Calculated properties

When rock-salt KI is calculated with r2SCAN+rVV10, the shear modulus is 7 GPa and the Young's modulus is 18 GPa. In the lab, it shows a shear modulus of 6.01 GPa (rock salt, single crystal, 298 K, Hill average of single-crystal constants, ultrasonic pulse) and a Young's modulus of 14 GPa.
We ran r²SCAN on GaS [No. 164] and found that its shear modulus is 15 GPa and its Young's modulus is 38 GPa.
When β-PtI2 [P21/c] is calculated with r²SCAN, the shear modulus is 7 GPa and the Young's modulus is 18 GPa.
We ran r2SCAN+U+rVV10 on V₃(O₂)F₁₃ [No. 5] and found that its shear modulus is 6.3 GPa and its Young's modulus is 15.6 GPa.
When BeNH [No. 164] is calculated with r2SCAN+rVV10, the shear modulus is 29 GPa and the Young's modulus is 76 GPa.
When VWO₄ [No. 12] is calculated with r²SCAN, the shear modulus is 118 GPa and the Young's modulus is 306 GPa.
We ran GGA-PBEsol on Hf₃Ti₂GeB₈ [No. 187] and found that its shear modulus is 195 GPa and its Young's modulus is 455 GPa.
When Sc₃Cu₃Sb₄ [No. 220] is calculated with r²SCAN, the shear modulus is 47 GPa and the Young's modulus is 120 GPa.
We ran r²SCAN on MgTi4N5 [I4/m] and found that its shear modulus is 205 GPa and its Young's modulus is 492 GPa.
When Cr3Si-type Nb₃Sb is calculated with GGA-PBEsol, the shear modulus is 90 GPa and the Young's modulus is 233 GPa.
We ran r²SCAN on ilmenite (FeTiO₃) and found that its shear modulus is 71 GPa and its Young's modulus is 190 GPa.
We ran r2SCAN+rVV10 on Pt₂HgIn₃ [No. 224] and found that its shear modulus is 24 GPa and its Young's modulus is 68 GPa.
We ran r²SCAN on Sc2CS [R-3m] and found that its shear modulus is 98 GPa and its Young's modulus is 236 GPa.
We ran r²SCAN on Nb₅Te₄ [No. 87] and found that its shear modulus is 42 GPa and its Young's modulus is 107 GPa.
We ran r²SCAN on Sr₇LaTa₆V₂O₂₄ [No. 146] and found that its shear modulus is 72 GPa and its Young's modulus is 190 GPa.
When NbO2 [Pnma] is calculated with r²SCAN, the shear modulus is 42 GPa and the Young's modulus is 101 GPa. As measured, NbO2 (tetragonal, I41/a) has a shear modulus of 97.19 GPa (296 K, Hill average from single-crystal constants, ultrasonic pulse).
When L10 ZrHg [No. 123] is calculated with GGA-PBEsol, the shear modulus is 25 GPa and the Young's modulus is 70 GPa.
When CoAlB4 [Cmmm] is calculated with r²SCAN, the shear modulus is 65 GPa and the Young's modulus is 177 GPa.
When Ca₃N₂ [No. 61] is calculated with r²SCAN, the shear modulus is 42 GPa and the Young's modulus is 106 GPa.
We ran r2SCAN+rVV10 on CuGaGe₂P₄ [No. 7] and found that its shear modulus is 60 GPa and its Young's modulus is 149 GPa.
We ran r2SCAN+U on delafossite SmCuO₂ and found that its shear modulus is 31 GPa and its Young's modulus is 86 GPa.
When CaCu7O8 [P42/m] is calculated with r2SCAN+U, the shear modulus is 49 GPa and the Young's modulus is 134 GPa.
When Sr2PtAs2 [Immm] is calculated with r²SCAN, the shear modulus is 30 GPa and the Young's modulus is 77 GPa.
We ran r2SCAN+rVV10 on KAu8Ga14 [I4mm] and found that its shear modulus is 17 GPa and its Young's modulus is 48 GPa.